First-principles data

With r2SCAN meta-GGA, we obtain for a Hf_Sn[0] center in SnHf2SiO8 (I-4m2, #119) (simulation box of 48 atoms) a mean outward shift of the defect site's first shell of neighbours of 0.003 Å and a largest shift of a host atom of 0.055 Å.